KAgZrF6 (#149), neutral He at an interstitial site, 27-atom cell, from the pure elements | DFT (PBEsol) | E_form: 0.08 eV
Au4Al (#198), (001) surface, 13.8 Å film | N12 | workfunction: 4.55 eV
Ba2OsInO6 (#225), neutral Ba antisite on the In site, 40-atom cell | AM05 (remark: not the ground state; doubtful: the moment doesn't fit the electron count, so bands are partly filled on this k-mesh) | calculated energy separation between the highest filled and lowest empty states: 0.000 eV
Sc2GaSn3 (#141), (001) surface, 22.6 Å film | HSE06 hybrid DFT | calculated VBM–CBM gap: 0.00 eV
Sr2Ag2PBi (#156), neutral Sr-site vacancy (site 2 of 2), 24-atom cell | HSE06 hybrid DFT | DOS near E_F (about ±0.4 eV): 0.183 states/eV per atom
Cu3NiTeSe3 (R3m) | PBEsol+DMFT | max. long-lived d moment (PM state): 0.177 μ_B | largest instantaneous d-electron local moment: 1.097 μ_B | effective mass enhancement: 1.198
Mg3RhAl3Si2 (#157), neutral B at an interstitial site, 54-atom cell | DFT (PBEsol) | DOS near E_F (about ±0.4 eV): 0.294 states/eV per atom
ZrRhAs (Pnma), (010) surface, 3.9 Å film | MS-B86bl | workfunction: 4.01 eV